First-principles data

Within mBEEF, the (111) face of UGe3 [Pm-3m] (9.6 Å film) (remark: doubtful: it includes the strain energy of another functional's geometry) is found to have a specific surface energy of 1.34 J/m².

The (010) face of Mn2HfWO8 [Cmmm] (7.0 Å film) was studied in r²SCAN+rVV10 (remark: not the ground state), where its specific surface energy equals 0.49 J/m².

Within SevenNet-l3i5 (machine-learned potential), the (100) face of CrBO4 [I-4] (4.6 Å film) is found to have a specific surface energy of 0.31 J/m².

Within HSE12s+SOC, the (110) face of Li2CaGe [Fm-3m] (13.9 Å film) (remark: doubtful: it includes the strain energy of another functional's geometry) is found to have a specific surface energy of 0.72 J/m².

The (110) face of Rh4PtAl5 [P4/mmm] (4.2 Å film) was studied in GGA-PBEsol, where its specific surface energy equals 2.07 J/m².

The (010) face of Rh2AgZn3 [Cmmm] (12.7 Å film) was studied in GGA-PBEsol, where its specific surface energy equals 1.86 J/m².

The (11-20) face of TaNb2WC4 [R3m] (4.7 Å film) was studied in rev-vdW-DF2 (remark: doubtful: it includes the strain energy of another functional's geometry), where its specific surface energy equals 3.43 J/m².

The (100) face of BaMg2AgSi [I4mm] (6.8 Å film) was studied in r²SCAN, where its specific surface energy equals 0.89 J/m².

The (010) face of AuGaTe3 [P-1] (12.8 Å film) was studied in mBEEF (remark: doubtful: it includes the strain energy of another functional's geometry), where its specific surface energy equals 0.12 J/m².

The (11-20) face of Zr2S [P-3m1] (7.0 Å film) was studied in r²SCAN, where its specific surface energy equals 1.75 J/m².

The (100) face of SrAg5In [I-4m2] (10.8 Å film) was studied in BEEF-vdW (remark: doubtful: it includes the strain energy of another functional's geometry), where its specific surface energy equals 0.68 J/m².

Within HSE, the (11-20) face of BaNi3 [R-3m] (8.1 Å film) (remark: doubtful: it includes the strain energy of another functional's geometry) is found to have a specific surface energy of 1.12 J/m².

Within DFT-LDA, the (110) face of IrRhZnSn [F-43m] (4.4 Å film) (remark: doubtful: it includes the strain energy of another functional's geometry) is found to have a specific surface energy of 1.76 J/m².

Within SG4, the (10-11) surface of Ca2SF2 [P-3m1] (9.0 Å film) (remark: doubtful: it includes the strain energy of another functional's geometry) is found to have a specific surface energy of 1.18 J/m².

Within PET-MAD-S 1.6 (machine-learned potential), the (100) surface of In5P2As3 [C2] (14.2 Å film) is found to have a specific surface energy of 0.95 J/m².

The (10-10) surface of AuCu2Sn3 [P-3m1] (3.6 Å film) was studied in HSE12s (remark: doubtful: it includes the strain energy of another functional's geometry), where its specific surface energy equals 0.59 J/m².

The (10-10) face of YTaN2 [R-3m] (5.6 Å film) was studied in r²SCAN, where its specific surface energy equals 2.14 J/m².

Within r²SCAN+SOC, the (10-10) face of Ti6PtTe2 [P-62m] (6.2 Å film) (remark: doubtful: it includes the strain energy of another functional's geometry) is found to have a specific surface energy of 1.28 J/m².

The (100) surface of Li5CuO4 [C2/m] (6.7 Å film) was studied in SevenNet-0 (machine-learned potential), where its specific surface energy equals 1.30 J/m².

Within GGA-PBEsol, the (110) face of Zr3Au [P4/mmm] (4.5 Å film) is found to have a specific surface energy of 1.69 J/m².

Within GGA-PBEsol, the (110) face of ScZrRuIr [F-43m] (4.5 Å film) is found to have a specific surface energy of 2.01 J/m².

The (10-10) surface of WCo4Al [P-3m1] (12.0 Å film) was studied in GGA-PBEsol, where its specific surface energy equals 2.66 J/m².

Within r²SCAN+rVV10+SOC, the (010) face of Sn2Te5 [C2/m] (10.7 Å film) (remark: doubtful: it includes the strain energy of another functional's geometry) is found to have a specific surface energy of 0.41 J/m².

Within HSE, the (010) face of monoclinic Pt3Si (7.8 Å film) (remark: doubtful: it includes the strain energy of another functional's geometry) is found to have a specific surface energy of 1.84 J/m².

Within WC, the (110) face of TaW2Mo [P4mm] (9.0 Å film) (remark: doubtful: it includes the strain energy of another functional's geometry) is found to have a specific surface energy of 3.33 J/m².

The (100) surface of SrLa4Se5 [I4/mmm] (8.5 Å film) was studied in GGA-PBEsol, where its specific surface energy equals 0.96 J/m².

The (100) face of K5H4F [Immm] (7.8 Å film) was studied in r²SCAN, where its specific surface energy equals 0.35 J/m².

Within r²SCAN, the (001) face of Nb2Ru [I4/mmm] (14.4 Å film) is found to have a specific surface energy of 3.32 J/m².

Within r²SCAN+rVV10+SOC, the (101) face of MgHf4Zr5 [P4/mmm] (9.3 Å film) (remark: doubtful: it includes the strain energy of another functional's geometry) is found to have a specific surface energy of 1.99 J/m².

Within SCAN+rVV10, the (110) face of TaPt [P4/nmm] (7.1 Å film) (remark: doubtful: it includes the strain energy of another functional's geometry) is found to have a specific surface energy of 2.37 J/m².

Within r²SCAN, the (11-20) face of Sc2BiS [R-3m] (3.8 Å film) is found to have a specific surface energy of 0.75 J/m².

Within DFT-LDA, the (110) surface of Pb2Sn2SSe3 [P4mm] (9.0 Å film) (remark: doubtful: it includes the strain energy of another functional's geometry) is found to have a specific surface energy of 0.41 J/m².